{"compound": "fluorinated β-phase Ga2O3(010) with 11.6 F per square nanometre", "system": "ligand transfer F* + GeCl4 → Cl* + GeFCl3, which hands Cl to a top Ga atom (originally bonded to 3 F and 2 O), A = 1.37 nm² per surface cell", "method": "transition-state theory on r²SCAN+rVV10", "remark": "this method missed its lab check on barriers; the products lie above the transition state; the surface is metastable, as it has a lower form", "log10 of the gas-surface reaction rate per open site in s⁻¹ at 1 Torr and 150 °C, gas phase as the initial state": 3.6, "log10 of the gas-surface reaction rate per open site in s⁻¹ at 1 Torr and 250 °C, gas phase as the initial state": 3.0, "log10 of the gas-surface reaction rate per open site in s⁻¹ at 1 Torr and 350 °C, gas phase as the initial state": 2.6, "log10 k_ads→TS (s⁻¹) at 150 °C, adsorbed state as reactant": 6.1, "log10 k_ads→TS (s⁻¹) at 250 °C, adsorbed state as reactant": 7.3, "log10 k_ads→TS (s⁻¹) at 350 °C, adsorbed state as reactant": 8.2}
{"compound": "Si(111) with one H on each top Si atom", "system": "etch step Br2(g) → Br (on a further H) + Br (on a further Si), with the surface's Si-Si and Si-H parted, which frees HBr (the first reaction of Br2 near the Si-Si back bond of (*Si)2SiBr2; once the site has reacted with 1 HBr), A = 1.15 nm² per surface cell", "method": "transition-state theory on r²SCAN+rVV10", "remark": "this method missed its lab check on barriers; another bond may react more easily", "log10 of the gas-surface reaction rate per open site in s⁻¹ at 1 Torr and 25 °C, gas phase as the initial state": -5.3, "log10 of the gas-surface reaction rate per open site in s⁻¹ at 1 Torr and 250 °C, gas phase as the initial state": -2.2, "log10 of the gas-surface reaction rate per open site in s⁻¹ at 1 Torr and 600 °C, gas phase as the initial state": -0.5, "log10 k_ads→TS (s⁻¹) at 25 °C, adsorbed state as reactant": -1.0, "log10 k_ads→TS (s⁻¹) at 250 °C, adsorbed state as reactant": 4.6, "log10 k_ads→TS (s⁻¹) at 600 °C, adsorbed state as reactant": 7.6}
{"compound": "H-covered GaN(0001) surface", "system": "reaction NH3(g) + H* → NH2* + H2(g) (exchange with a surface group; the molecule's H atom bonds to the surface group's H atom, and the rest of the molecule stays on the surface) at a surface Ga atom, 0.75 ML H coverage, 1.05 nm² surface cell", "method": "transition-state theory on rev-vdW-DF2//r²SCAN+rVV10", "remark": "not checked against measurements", "common logarithm of the barrier-crossing frequency per free site, in s⁻¹, from the gas at 1 Torr and 700 °C": 4.6, "common logarithm of the barrier-crossing frequency per free site, in s⁻¹, from the gas at 1 Torr and 900 °C": 4.6, "common logarithm of the barrier-crossing frequency per free site, in s⁻¹, from the gas at 1 Torr and 1100 °C": 4.6, "log10 k_ads→TS (k in s⁻¹) at 700 °C": 6.3, "log10 k_ads→TS (k in s⁻¹) at 900 °C": 7.6, "log10 k_ads→TS (k in s⁻¹) at 1100 °C": 8.6}
{"compound": "(101) face of α-cristobalite (SiO2) bearing 4.9 single silanols (≡Si–OH) per square nanometre", "system": "reaction O-H* + GeMe4 → O-GeMe3* + CH4 (first ligand exchange), lateral cell size 1.63 nm²", "method": "transition-state theory on HSE06-D3(BJ)//r²SCAN+rVV10 with a CCSD(T) cluster correction", "remark": "r2SCAN+rVV10 missed its lab check on barriers", "common logarithm of the reaction rate in s⁻¹ per open site under 1 Torr of reactant gas at 100 °C": -17.8, "common logarithm of the reaction rate in s⁻¹ per open site under 1 Torr of reactant gas at 200 °C": -13.8, "common logarithm of the reaction rate in s⁻¹ per open site under 1 Torr of reactant gas at 300 °C": -11.1, "common logarithm of the reaction rate in s⁻¹ per open site under 1 Torr of reactant gas at 400 °C": -9.3, "log10 surface reaction rate constant (s⁻¹, from the adsorbed state, 100 °C)": -13.2, "log10 surface reaction rate constant (s⁻¹, from the adsorbed state, 200 °C)": -7.9}
{"compound": "Si(001)-(2×1):Cl", "system": "reaction PH3(g) + Cl* → PH2* + HCl(g) (exchange with a surface group; the two bonds swap partners) at a surface Ge atom next to Si, lateral cell area of 2.36 nm²", "method": "transition-state theory on r²SCAN+rVV10", "remark": "not checked against measurements", "common logarithm of the barrier-crossing frequency per free site, in s⁻¹, from the gas at 1 Torr and 400 °C": -2.0, "common logarithm of the barrier-crossing frequency per free site, in s⁻¹, from the gas at 1 Torr and 600 °C": -1.0, "common logarithm of the barrier-crossing frequency per free site, in s⁻¹, from the gas at 1 Torr and 800 °C": -0.3, "common logarithm of the barrier-crossing frequency per free site, in s⁻¹, from the gas at 1 Torr and 1000 °C": 0.2}
{"compound": "ScF3(100) at its fivefold site", "system": "ligand transfer F* + SiCl2(CH3)2 → Cl* + SiFCl(CH3)2, which hands Cl to a top Sc atom (originally bonded to 5 F), 1.62 nm² cell", "method": "transition-state theory on ωB97M-V//r²SCAN+rVV10", "remark": "r2SCAN+rVV10 missed its lab check on barriers", "log10 of the gas-surface reaction rate per open site in s⁻¹ at 1 Torr and 150 °C, gas phase as the initial state": 2.4, "log10 of the gas-surface reaction rate per open site in s⁻¹ at 1 Torr and 250 °C, gas phase as the initial state": 1.7, "log10 of the gas-surface reaction rate per open site in s⁻¹ at 1 Torr and 350 °C, gas phase as the initial state": 1.3, "log10 k_ads→TS (s⁻¹) at 150 °C, adsorbed state as reactant": 4.0, "log10 k_ads→TS (s⁻¹) at 250 °C, adsorbed state as reactant": 5.3, "log10 k_ads→TS (s⁻¹) at 350 °C, adsorbed state as reactant": 6.2}
{"compound": "4H-SiC(0001), with one OH on each top Si atom", "system": "etch step (*C)3Si(OH) + HF(g) → (*C)2SiF(OH) + *CH (HF breaking the Si-C back bond), 0.98 nm² cell", "method": "transition-state theory on HSE06-D3(BJ)//r²SCAN+rVV10", "remark": "r2SCAN+rVV10 missed its lab check on barriers; on the hexagonally stacked one of this polytype's two terraces", "log10 of the elementary-step rate per free surface site in s⁻¹ from the gas at p = 1 Torr and T = 25 °C": -49.2, "log10 of the elementary-step rate per free surface site in s⁻¹ from the gas at p = 1 Torr and T = 250 °C": -27.1, "log10 of the elementary-step rate per free surface site in s⁻¹ from the gas at p = 1 Torr and T = 600 °C": -15.3, "log10 of the elementary-step rate constant in s⁻¹ from the adsorbed state at T = 25 °C": -46.3, "log10 of the elementary-step rate constant in s⁻¹ from the adsorbed state at T = 250 °C": -21.1, "log10 of the elementary-step rate constant in s⁻¹ from the adsorbed state at T = 600 °C": -7.6}
{"compound": "bare Si0.25Ge0.75(001)-2×1 surface", "system": "reaction GeH4(g) → GeH3* + H* (dissociative adsorption) at the two atoms of one dimer (bare Si and bare Si), lateral cell area of 2.51 nm²", "method": "transition-state theory on HSE06-D3(BJ)//r²SCAN+rVV10", "remark": "r2SCAN+rVV10 missed its lab check on barriers; one random arrangement of the alloy", "common logarithm of the barrier-crossing frequency per free site, in s⁻¹, from the gas at 1 Torr and 300 °C": 3.3, "common logarithm of the barrier-crossing frequency per free site, in s⁻¹, from the gas at 1 Torr and 400 °C": 3.3, "common logarithm of the barrier-crossing frequency per free site, in s⁻¹, from the gas at 1 Torr and 500 °C": 3.2, "log10 k_ads→TS (k in s⁻¹) at 300 °C": 9.3, "log10 k_ads→TS (k in s⁻¹) at 400 °C": 9.7, "log10 k_ads→TS (k in s⁻¹) at 500 °C": 10.0}
{"compound": "H-terminated Ge(110) (one H per surface Ge atom)", "system": "etch step (*Ge)(*GeH)2GeH + H2(g) → (*Ge)(*GeH)GeH2 + *GeH2 (H2 breaking the Ge-Ge chain bond), 1.36 nm² slab model", "method": "transition-state theory on r²SCAN+rVV10", "remark": "this method missed its lab check on barriers", "log10 of the elementary-step rate per free surface site in s⁻¹ from the gas at p = 1 Torr and T = 25 °C": -43.1, "log10 of the elementary-step rate per free surface site in s⁻¹ from the gas at p = 1 Torr and T = 250 °C": -22.4, "log10 of the elementary-step rate per free surface site in s⁻¹ from the gas at p = 1 Torr and T = 600 °C": -11.4}
{"compound": "fluorinated (-111) facet of m-HfO2 carrying 18.3 F per square nanometre", "system": "ligand transfer F* + BCl3 → Cl* + BFCl2, which hands Cl to a top Hf atom (originally bonded to 5 F and 3 O), A = 1.31 nm² per surface cell", "method": "transition-state theory on ωB97M-V//r²SCAN+rVV10", "remark": "r2SCAN+rVV10 missed its lab check on barriers; a lower path may exist; a surface atom is also pulled from its site; the starting site has a lower form; the surface is metastable, as it has a lower form", "log10 of the gas-surface reaction rate per open site in s⁻¹ at 1 Torr and 150 °C, gas phase as the initial state": -5.8, "log10 of the gas-surface reaction rate per open site in s⁻¹ at 1 Torr and 250 °C, gas phase as the initial state": -4.5, "log10 of the gas-surface reaction rate per open site in s⁻¹ at 1 Torr and 350 °C, gas phase as the initial state": -3.5, "log10 k_ads→TS (s⁻¹) at 150 °C, adsorbed state as reactant": -0.1, "log10 k_ads→TS (s⁻¹) at 250 °C, adsorbed state as reactant": 2.2, "log10 k_ads→TS (s⁻¹) at 350 °C, adsorbed state as reactant": 3.7}
{"compound": "β-Si3N4(0001) terminated with 6.0 NH2 and 6.0 NH groups per nm²", "system": "reaction N-SiH2Cl* + N2H4 → N-SiH2(NHNH2)* + HCl (co-reactant's ligand exchange; following N-H* + SiH2Cl2 → N-SiH2Cl* + HCl; the grafted Si is bonded to one NH of the surface), lateral cell area of 1.50 nm²", "method": "transition-state theory on ωB97M-V//r²SCAN+rVV10 with a CCSD(T) cluster correction", "remark": "r2SCAN+rVV10 missed its lab check on barriers; the products lie above the transition state", "common logarithm of the barrier-crossing frequency per free site, in s⁻¹, from the gas at 1 Torr and 100 °C": -2.7, "common logarithm of the barrier-crossing frequency per free site, in s⁻¹, from the gas at 1 Torr and 200 °C": -2.1, "common logarithm of the barrier-crossing frequency per free site, in s⁻¹, from the gas at 1 Torr and 300 °C": -1.6, "common logarithm of the barrier-crossing frequency per free site, in s⁻¹, from the gas at 1 Torr and 400 °C": -1.3, "log10 k_ads→TS (k in s⁻¹) at 100 °C": 2.9, "log10 k_ads→TS (k in s⁻¹) at 200 °C": 4.6}
{"compound": "amorphous Si2N2O with NH2, OH and NH surface densities of 1.7, 3.4 and 3.4 nm⁻², respectively", "system": "etch step (*NH)2(*O)Si(OH) + HF(g) → (*NH)(*O)SiF(OH) + *NH2 (HF breaking the Si-N back bond), at the Si atom initially bonded to two O (1.62, 1.66 Å) and two N (1.70, 1.73 Å), 1.73 Å bond cleaved, 1.18 nm² surface cell", "method": "transition-state theory on r²SCAN+rVV10", "remark": "this method missed its lab check on barriers; a higher saddle may lie on the way; its edge-sharing tetrahedra may be unusually reactive; one patch of a glass that a learned potential made; one site of one small amorphous model; the surface is metastable, as it has a lower form", "log10 of the elementary-step rate per free surface site in s⁻¹ from the gas at p = 1 Torr and T = 250 °C": 0.0, "log10 of the elementary-step rate per free surface site in s⁻¹ from the gas at p = 1 Torr and T = 600 °C": 0.9, "log10 of the elementary-step rate constant in s⁻¹ from the adsorbed state at T = 25 °C": -5.7, "log10 of the elementary-step rate constant in s⁻¹ from the adsorbed state at T = 250 °C": 2.0, "log10 of the elementary-step rate constant in s⁻¹ from the adsorbed state at T = 600 °C": 6.1}